| crystal | space group | system | functional | remark | result |
|---|---|---|---|---|---|
| Ir5Ga3 | Cmmm, No. 65 | - | r2SCAN | - | D(E) averaged from about 0.2 eV below to about 0.2 eV above E_F 0.641 states/eV per atom |
| W2RuCo5 | Amm2, No. 38 | +3% uniaxial strain along [010] | r2SCAN | - | D(E) averaged from about 0.2 eV below to about 0.2 eV above E_F 0.871 states/eV per atom; energy relative to the unstrained structure 12.85 meV per atom; longitudinal stress in uniaxial tension (+) or compression (−) 10.99 GPa |
| Sc2ZrAs3 | I4/mmm | - | SCAN+rVV10 | - | D(E) averaged from about 0.2 eV below to about 0.2 eV above E_F 0.276 states/eV per atom |
| RhNi2Cu2Al5 | P4mm, No. 99 | - | r2SCAN+SOC | - | D(E) averaged from about 0.2 eV below to about 0.2 eV above E_F 0.332 states/eV per atom |
| Mn8Cr | I4/mmm, No. 139 | - | BEEF-vdW | - | D(E) averaged from about 0.2 eV below to about 0.2 eV above E_F 1.731 states/eV per atom; spin polarisation in the vicinity of the Fermi level 37.85 %; maximum local spin moment 1.153 μB |
| Pt2Ga | P63/mmc | - | HSE06 | - | D(E) averaged from about 0.2 eV below to about 0.2 eV above E_F 0.201 states/eV per atom |
| Ti2Au2C | R-3m, No. 166 | - | vdW-DF-cx | - | D(E) averaged from about 0.2 eV below to about 0.2 eV above E_F 0.452 states/eV per atom |
| Ru2NiAl3 | P4/mmm, No. 123 | +0.8% uniaxial strain along [001] | MS-B86bl | - | D(E) averaged from about 0.2 eV below to about 0.2 eV above E_F 0.537 states/eV per atom; energy relative to the unstrained structure 0.397 meV per atom; longitudinal stress in uniaxial tension (+) or compression (−) 1.944 GPa |
| AlNbCN | P-6m2, No. 187 | - | vdW-DF3-opt2 | - | D(E) averaged from about 0.2 eV below to about 0.2 eV above E_F 0.450 states/eV per atom |
| ZnGaSnBi3 | Imm2, No. 44 | - | BEEF-vdW | - | D(E) averaged from about 0.2 eV below to about 0.2 eV above E_F 0.195 states/eV per atom |
| LaZrNi2Ge2 | P-3m1 | - | r2SCAN | - | D(E) averaged from about 0.2 eV below to about 0.2 eV above E_F 0.517 states/eV per atom |
| La2Pt3Ag3 | Amm2 | +3.6% biaxial strain in the (001) plane | r2SCAN | - | D(E) averaged from about 0.2 eV below to about 0.2 eV above E_F 0.472 states/eV per atom; energy relative to the unstrained structure 20.34 meV per atom; half-trace of the in-plane stress tensor (compression negative) 3.499 GPa |
| WPt4 | I4/m, No. 87 | - | r2SCAN | - | D(E) averaged from about 0.2 eV below to about 0.2 eV above E_F 0.808 states/eV per atom |
| Mn2Hf3Si4 | C2/m, No. 12 | - | r2SCAN | - | D(E) averaged from about 0.2 eV below to about 0.2 eV above E_F 0.478 states/eV per atom |
| MnB | I41/amd, No. 141 | - | r2SCAN+rVV10 | - | D(E) averaged from about 0.2 eV below to about 0.2 eV above E_F 0.294 states/eV per atom; spin polarisation in the vicinity of the Fermi level -1.48 %; maximum local spin moment 2.306 μB |
| famatinite-type Cu3AsSe4 | - | - | HSE06 | - | D(E) averaged from about 0.2 eV below to about 0.2 eV above E_F 0.057 states/eV per atom |
| WAlO4 | Cmmm, No. 65 | -1.5% uniaxial strain along [010] | LDA | - | D(E) averaged from about 0.2 eV below to about 0.2 eV above E_F 0.215 states/eV per atom |
| Ta2CoAl3 | R-3m, No. 166 | - | WC | - | D(E) averaged from about 0.2 eV below to about 0.2 eV above E_F 0.801 states/eV per atom |
| SrPtSn2 | Cmcm, No. 63 | - | r2SCAN | - | D(E) averaged from about 0.2 eV below to about 0.2 eV above E_F 0.409 states/eV per atom |
| Cu6Sn | R-3m, No. 166 | +2.25% biaxial strain in the (10-10) plane, other dimensions held | HSE06 | - | D(E) averaged from about 0.2 eV below to about 0.2 eV above E_F 0.228 states/eV per atom |
| MnNi6Hg | P4/mmm, No. 123 | - | r2SCAN | - | D(E) averaged from about 0.2 eV below to about 0.2 eV above E_F 0.663 states/eV per atom; spin polarisation in the vicinity of the Fermi level -50.62 %; maximum local spin moment 3.637 μB |
| SrCaCu2Al6 | Amm2 | - | r2SCAN+rVV10 | - | D(E) averaged from about 0.2 eV below to about 0.2 eV above E_F 0.340 states/eV per atom |
| Mo3Ru4Ti | I4/mmm | - | WC | - | D(E) averaged from about 0.2 eV below to about 0.2 eV above E_F 0.847 states/eV per atom |
| Sr2Ca3Ni2 | C2/m, No. 12 | - | PBEsol | - | D(E) averaged from about 0.2 eV below to about 0.2 eV above E_F 0.509 states/eV per atom; Voigt–Reuss–Hill shear modulus 13.04 GPa; Young's modulus (Voigt–Reuss–Hill average) 33.34 GPa; ν_H 0.279; polycrystalline P-wave velocity 3.599 km/s; speed of sound (shear waves, polycrystal) 1.993 km/s |
| Ti3Co4Ag | R-3m, No. 166 | on the lattice of Ti3Co4Cu | PBEsol | - | D(E) averaged from about 0.2 eV below to about 0.2 eV above E_F 0.758 states/eV per atom; Voigt–Reuss–Hill shear modulus 56.00 GPa; Young's modulus (Voigt–Reuss–Hill average) 156.1 GPa; single-crystal elastic constant C11 360.6 GPa; single-crystal elastic constant C12 207.9 GPa; single-crystal elastic constant C13 180.2 GPa |
| Mg3RuPd2InGe2 | Amm2, No. 38 | - | BEEF-vdW | - | D(E) averaged from about 0.2 eV below to about 0.2 eV above E_F 0.460 states/eV per atom |
| Sn2HgBi2 | I4/mmm, No. 139 | - | r2SCAN | - | D(E) averaged from about 0.2 eV below to about 0.2 eV above E_F 0.321 states/eV per atom |
| CuVAl | I4mm, No. 107 | - | LDA | - | D(E) averaged from about 0.2 eV below to about 0.2 eV above E_F 0.546 states/eV per atom; mean Fermi velocity ⟨v_F⟩ 3.279 10⁵ m/s |
| Pt5NiPdSi2 | I-4m2, No. 119 | - | rSCAN | - | D(E) averaged from about 0.2 eV below to about 0.2 eV above E_F 0.631 states/eV per atom |
| Pt2Ag3 | I4/mmm | - | PBEsol | - | D(E) averaged from about 0.2 eV below to about 0.2 eV above E_F 0.502 states/eV per atom; Voigt–Reuss–Hill shear modulus 47.12 GPa; Young's modulus (Voigt–Reuss–Hill average) 129.7 GPa; single-crystal elastic constant C11 276.0 GPa; single-crystal elastic constant C12 111.8 GPa; single-crystal elastic constant C13 149.3 GPa |
| ordered HfGa0.5Al1.5 | R-3m, No. 166 | - | HSE06 | doubtful | D(E) averaged from about 0.2 eV below to about 0.2 eV above E_F 0.168 states/eV per atom |
| MoAu2 | Immm, No. 71 | - | PBEsol | - | D(E) averaged from about 0.2 eV below to about 0.2 eV above E_F 1.214 states/eV per atom; mean Fermi velocity ⟨v_F⟩ 2.792 10⁵ m/s; Voigt–Reuss–Hill shear modulus 54.45 GPa; Young's modulus (Voigt–Reuss–Hill average) 150.8 GPa; ν_H 0.385; polycrystalline P-wave velocity 4.176 km/s |